formula & space group & case & theory & remark & result \\
\hline
hydroxylated (-111) face of monoclinic-phase HfO$_{2}$ bearing 2.3 terminal and 2.3 bridging OH groups per square nanometer & - & O atom (in C4H11O3Si; bonded to H and Si) of the adsorbed product of the step O-Si(OEt)3* + H2O → O-Si(OH)(OEt)2* + EtOH (earlier: Si(OEt)4 binds at O-H and loses OEt as EtOH), surface concentration Γ = 0.76 nm⁻² & PBEsol ΔSCF on r2SCAN+rVV10 geometries & its lab check passed, but had no case like this; the product may have lower forms & core-level O 1s binding energy (from the vacuum level of the adsorbate-free surface, calibrated to one measured line) 536.97 eV; core-level O 1s binding-energy shift (relative to the substrate's own line) 1.62 eV \\
V_N carrying 2 extra F atoms near the Si$_{3}$N$_{4}$ interface with the polar faces of Al$_{0.25}$Ga$_{0.75}$N & - & Al$_{0.25}$Ga$_{0.75}$N(0001) metal face/a-Si$_{3}$N$_{4}$ interface 1, 1.2 Å into the Si$_{3}$N$_{4}$ & HISS & one site in one model; not checked against measurements & passivation reaction energy (negative if exothermic) exchanging atoms with F2 molecules (Fermi level at mid-gap of Al0.25Ga0.75N) -9.17 eV; passivation reaction energy (negative if exothermic) from 2 HF, releasing H2 (Fermi level at mid-gap of Al0.25Ga0.75N) -3.08 eV \\
Ga$_{2}$O$_{3}$ in the amorphous state & - & Ga atom (with a share of the trapped electrons; neighbours O at 1.90 and 1.95 Å; H at 1.68 Å; nearest metal Ga at 2.47 Å; 1.2 Å from the defect) at an O vacancy with one H 2.4 Å away (charge -1; as H on metal; the missing O was bonded to 4 Ga; the metals nearest to the vacant site are Ga at 1.2 Å, Ga at 1.5 Å, Ga at 3.2 Å, Ga at 3.4 Å and Ga at 3.4 Å) & HSE06 on r2SCAN geometries & such values missed their lab check; a learned potential made the glass; metals trap two of the electrons & quadrupole coupling C_Q of ⁷¹Ga -26.9 MHz; field-gradient asymmetry η 0.75 \\
interstitial H near the interface of SiO2 on Si(001) (model 2) & - & 3.9 Å into the amorphous SiO2 from interface 1, bonded to 1 H at charge +1, bonded to 1 H at charge -1 & r²SCAN & one site in one model; its rebonding leaves an atom further out short of a bond; the defect moves or rebonds away from this site; the same calculation in HSE06 missed its lab check & effective correlation energy U (charge 0) 0.70 eV \\
HfS$_{2}$:Ta (space group P-3m1) with Ta substituting 11.1% of Hf, [Ta_Hf] = 1.7×10²¹ cm⁻³ & - & non-SOC calculation, bulk layered phase, ordered array of charge-neutral dopants, undoped lattice constants from r2SCAN+rVV10 & r2SCAN on r2SCAN+rVV10 geometries & the same calculation in HSE06 missed its lab check; the mass is rough, as the band is strongly mixed & optical effective mass of the electrons 0.757 m_e; unscreened plasma energy 1.74 eV \\
polar orthorhombic (Pca21) Hf0.25Zr0.75O2 with Sc on 12.5% of the cation sites and compensating vacancies on 3.12% of the O sites & - & stress-free, one quasi-random Zr21Hf7Sc4O62 cell, single domain, axis 1 the long one and 3 along the polarization as counted from fluorite & GGA-PBEsol & not checked against measurements; functionals disagree widely & piezoelectric constant e33 -0.27 C/m² \\
Zn-doped SiGe (F-43m, 7.3×10²⁰ cm⁻³, 3.12% of Ge sites substituted) & - & ordered-alloy model without spin-orbit coupling, periodic arrangement of neutral dopant atoms, undoped bulk r2SCAN cell dimensions & TASK on r2SCAN geometries & the same calculation in HSE06 missed its lab check; the mass is rough, as the band is strongly mixed & optical effective mass of the holes 0.335 m_e; unscreened plasma energy 2.46 eV \\
bare GaN(10-10) & - & band of the antisymmetric N-C stretch of CH3 bonded to N (mixed with the rock of CH3 bonded to N; the lower in wavenumber of 2 such; 3 modes per cell) at the reacting site after the step Hf(NMe2)4 → Hf(NMe2)3* + NMe2*, cell covering 1.0 square nanometres & GGA-PBEsol & not checked against measurements; the product may have lower forms; rough, from few k-points & infrared intensity (per cell, summed over both in-plane directions) 24 km/mol \\
amorphous In-Zn-O with In:Zn = 2:1 & - & Zn atom (neighbours O at 1.95, 1.96, 2.01 and 2.07 Å; nearest metal Zn at 2.89 Å), defect-free, melt-quenched sample 4 & r2SCAN ΔSCF & not checked against measurements; a learned potential made the glass & core-level Zn 2p binding-energy shift (relative to its element's mean in the defect-free film) -0.07 eV \\
surface dissociation step CH$_{3}$C(C)CH$_{2}$* + * → CH$_{3}$C(C)CH* + H* on Al/Ru-terminated RuAl(110) & - & - & harmonic transition-state theory on optB88-vdW//rev-vdW-DF2 & the same calculation in rev-vdW-DF2 missed its lab check on barriers & log10 of the forward rate constant in s⁻¹ (200 °C) 6.9; log10 of the forward rate constant in s⁻¹ (300 °C) 7.9; log10 of the forward rate constant in s⁻¹ (400 °C) 8.6; log10 of the backward rate constant in s⁻¹ (300 °C, per site at unit coverages) 7.4 \\
amorphous In-Ga oxide (In:Ga = 1:1) & - & O atom (bonded to 1 In and 2 Ga; 1.74 Å from the defect) at an O vacancy holding two H (charge +2; as one H on metal and a hydroxyl; the missing O was bonded to 3 Ga; nearest metals Ga at 1.9 Å, Ga at 2.0 Å, Ga at 2.4 Å, In at 3.3 Å and Ga at 3.3 Å) & r²SCAN & not checked against measurements; a learned potential made the glass; without the cell's charged background, about 0.2 eV higher per unit of positive charge; with the core hole its sign may differ & initial-state O 1s binding-energy shift (relative to its element's mean in the defect-free film) 0.00 eV; initial-state O 1s binding-energy shift (relative to the same atom without the defect) 0.42 eV \\
thermal ALD of Mo$_{5}$Si$_{3}$ on Si-terminated Mo$_{5}$Si$_{3}$(110) from Mo((CH$_{3}$)$_{3}$CN)2(N(CH$_{3}$)$_{2}$)2, then SiH$_{3}$Cl & - & doses: 10 Pa for 2 s then 100 Pa for 10 s, with 5 s purges & a mean-field microkinetic model on optB88-vdW//rev-vdW-DF2 (worse than guessing on published processes) & this model missed its lab check; growth from the precursor alone may be false; the model has no sink for the precursor's carbon, so any that stays limits growth; some by-products' volatility is assumed; saturation is unsure, as dense layers rebuild the surface; no growth of Mo5Si3, with solid C favoured; that may be false, as this functional puts deposition too far uphill & net Mo growth per cycle (100 °C) 0.00 atoms/nm²; net Si growth per cycle (100 °C) 0.00 atoms/nm²; net Mo growth per cycle (200 °C) 0.013 atoms/nm²; net Si growth per cycle (200 °C) 0.00 atoms/nm² \\
carbon substituting for silicon with added fluorine close to the interface of SiO$_{2}$ with the (0001) and (000-1) faces of 4H-SiC & - & interface 1 (SiO$_{2}$ on the silicon face, (0001), of 4H-SiC), 0.8 Å into the 4H-SiC & r²SCAN & one site in one model; shallow levels aren't counted & stable charge with the Fermi level at the VBM of 4H-SiC 1 e; stable charge with the Fermi level at the CBM of 4H-SiC 0.00 e \\
diamond cubic silicon & Fd-3m & Te$_{Si}$–Bi$_{Si}$ complex, charge state 0, total spin 1/2, approximate point group C3v & DD-PBE0 on HSE06 geometries & probably depends on the cell's size & net spin on all the Bi atoms 0.01 electrons; net spin on all the Si atoms 0.96 electrons; net spin on all the Te atoms 0.03 electrons \\
cubic rhodium aluminide (RhAl) & Pm-3m & vacancy-mediated migration of magnesium, substitutional on the Al site, paired with V_Al & r²SCAN & not checked against measurements; activation energies built on it missed their lab check & migration barrier (in all three dimensions) 2.20 eV; top of the highest hop in which the guest moves (above the lowest guest-vacancy pair) 2.18 eV \\
polar orthorhombic (Pca21) Hf0.5Zr0.5O2 with Al on 3.12% of the cation sites and H on 1.56% of the anion sites & - & stress-free, one quasi-random Zr16Hf15AlO63H cell, single domain, axis 1 the long one and 3 along the polarization as counted from fluorite & HSE & not checked against measurements & piezoelectric constant d33 -2.1 pm/V; piezoelectric constant d31 -4.3 pm/V; piezoelectric constant d32 -1.9 pm/V; piezoelectric constant d15 -4.3 pm/V; piezoelectric constant d24 6.4 pm/V; piezoelectric constant d33,f of a clamped film (along c) -3.79 pm/V \\
clean NiAl(110) & - & Cl atom (bonded to W) of intact adsorbed WCl6, surface concentration Γ = 1.08 nm⁻² & PBEsol ΔSCF on r2SCAN+rVV10 geometries & not checked against measurements; partly dissociated, with a bond stretched by over 18%; may be in another magnetic state; at best metastable, as a reacted form is lower; a charge-transfer final state, so the main line may lie higher & core-level Cl 2p3/2 binding-energy shift (relative to Cl bonded to W in gaseous WCl6, after adding the adsorbate-free surface's work function) -3.25 eV \\
H$_{3}$O⁺-mediated Si–N hydrolysis in the SiN_x cluster model Si(NH$_{2}$)$_{3}$-NH$_{2}$ in aqueous acid & - & plus 4 explicit H2O, etchant conc. 1 M, proceeding associatively & ωB97M-V/SMD//B3LYP-D4 & this method missed its lab check; a structure keeps a stray imaginary mode & electronic energy of the first intermediate relative to the separated reactants (adduct) -101.8 kJ/mol \\
CHOH adsorbed on C$_{2}$H$_{5}$-precovered Ru(10-15) with 5.9 C$_{2}$H$_{5}$ per nm² & - & 1.35 nm² of surface per periodic cell & rev-vdW-DF2 & the layer rearranges into a higher form than its reference, and a lower one may exist; the layer has a lower arrangement that the search missed; the search may have missed a lower arrangement of the layer & net Bader charge on the adsorbate -0.30 e; work function change on adsorption 0.17 eV; highest harmonic wavenumber of the adsorbate 3197 cm-1 \\
4H-silicon carbide & - & H$_{i}$–V$_{Si}$ complex, hexagonal Si site, spin moment 2 μB in charge state -1 and 1 μB in charge state -2, metastable in charge state -2 & DD-r2SCAN & the spin is unsure & mass-weighted displacement ΔQ between the charge states (-1/-2) 0.86 amu^½ Å; largest displacement of an atom between the charge states (-1/-2) 0.06 Å \\
α-cristobalite SiO$_{2}$(101) with single silanols (one OH per surface Si) at 4.9 per nm² & - & reaction O-SiH2Me* + O3 → O-SiHMe(OOOH)* (oxidant's insertion; following O-H* + SiH3Me → O-SiH2Me* + H2; the grafted Si is bonded to one O of the surface), cell cross-section 1.63 nm² parallel to the surface & transition-state theory on rev-vdW-DF2//r2SCAN+rVV10 & not checked against measurements; its electronic state is in doubt; one determinant describes ozone poorly & log10 of the rate of crossing the barrier in s⁻¹ (from the gas at 1 Torr, per free site, 100 °C) 3.1; log10 of the rate of crossing the barrier in s⁻¹ (from the gas at 1 Torr, per free site, 200 °C) 2.7; log10 of the rate of crossing the barrier in s⁻¹ (from the gas at 1 Torr, per free site, 300 °C) 2.5; log10 of the rate of crossing the barrier in s⁻¹ (from the gas at 1 Torr, per free site, 400 °C) 2.4; log10 of the rate constant of crossing the barrier in s⁻¹ (from the adsorbed state, 100 °C) 9.9; log10 of the rate constant of crossing the barrier in s⁻¹ (from the adsorbed state, 200 °C) 10.1 \\
gaseous CHCl3 & - & name: trichloromethane & binary-encounter-Bethe (BEB) theory on G0W0 levels//ωB97X-D3(BJ) & not checked against measurements & electron-impact ionization rate coefficient (Maxwellian electrons, kT = 2 eV) 1.9e-16 m³/s; electron-impact ionization rate coefficient (Maxwellian electrons, kT = 3 eV) 2e-15 m³/s; electron-impact ionization rate coefficient (Maxwellian electrons, kT = 5 eV) 1.5e-14 m³/s; electron-impact ionization rate coefficient (Maxwellian electrons, kT = 10 eV) 8.3e-14 m³/s \\
the product complex of the gas-phase reaction Mo(N(CH3)2)4 + Si(NH2)4 → Mo(N(CH3)2)3(NH2) + Si(NH2)3(N(CH3)2) & - & singlet; second reactant: a molecular model of an amino group; surface modeled: silicon nitride & ωB97X-D3(BJ) & spin-contaminated & entropy at 298 K and 1 bar relative to the separated reactants -172.8 J/(mol K); Mo-N distance (additional bond between the two reactants) 2.49 Å; Mo-N Mayer bond order (additional bond between the two reactants) 0.28; total Hirshfeld charge on the first reactant's atoms 0.01 e \\
the aqueous cleavage of the Si-Si bond of SiH(SiH3)2-SiH3 (a cluster model of silicon) by F⁻ & - & 2 further explicit waters, etchant at 1 mol/L, associative path & DLPNO-CCSD(T)/CBS//B3LYP-D4 plus ωB97M-V/SMD solvation & this method missed its lab check & Gibbs energy barrier at 25 °C (largest rise from the reactants or any minimum reached first) 107.7 kJ/mol; log10 of the Eyring rate per bond in s⁻¹ (25 °C, 1 mol/L of etchant) -6.1 \\